DFT results

Q: What does r2SCAN meta-GGA give for an O atom (bonded to 1 In and 3 Zn; 2.89 Å from the defect) at an O vacancy (charge 0; the missing O was bonded to 2 In and 2 Zn; nearest metals In at 1.4 Å, Zn at 2.0 Å, Zn at 2.0 Å, Zn at 3.3 Å and Ga at 3.3 Å) in amorphous InGaZnO4 quenched at 270 K/ps (remark: such values missed their lab check; a learned potential made the glass; the structure isn't a minimum in HSE06; includes a lasting rearrangement of the glass)?
A: The electric quadrupole coupling constant C_Q of the O-17 nucleus is -3.94 MHz and the asymmetry ηQ of the quadrupole coupling tensor is 0.73.

Q: What does r2SCAN + Boltzmann transport give for C54 TiSi2(001) with a flat, clean surface (primitive surface cell, with a the shortest axis and c the longest) (remark: this method missed its lab check on pure metals; the bare face reconstructs in a wider cell)?
A: The diffuse scattering fraction 1 - p (0 for specular scattering) is 0.093, the Δρ·d per surface, thick-film limit, averaged over current directions is 1.52 μΩ cm nm, the resistivity increase due to surface scattering times film thickness, per surface, for thick films carrying current along [100] is 1.04 μΩ cm nm, the resistivity increase due to surface scattering times film thickness, per surface, for thick films carrying current along [010] is 2.00 μΩ cm nm, the surface diffuseness 1 − p of the unrelaxed structure (0 = fully specular) is 0.080 and the surface-scattering contribution to the resistivity–thickness product per surface, thick-film limit, for fully diffuse scattering (p = 0) is 16.43 μΩ cm nm.

Q: What does r2SCAN meta-GGA give for H interstitial in amorphous Ga-Zn-O (Ga:Zn = 5:1) (charge +1, as a hydroxyl whose O is bonded to Ga at 1.89 Å, Ga at 1.94 Å, with the next O 2.68 Å from H) (remark: a learned potential made the glass; this method's wavenumbers just missed their lab check)?
A: The harmonic O-H stretching frequency is 3726 cm⁻¹, the R_O-H is 0.968 Å and the Bader charge of H is 0.63 e.

Task: estimate the r2SCAN with HSE06 band edges + a polaron self-interaction correction result for the F_O defect in B-Nb2O5 (on the 8f site with 2 Nb neighbours at a mean 1.94 Å, in the growth that favours it most, with chemical potentials relative to the elements of -3.88 eV for F and -3.19 eV for O) (remark: not checked against measurements).
Answer: defect formation energy ΔHD,q (q = 0, EF = EV) 0.33 eV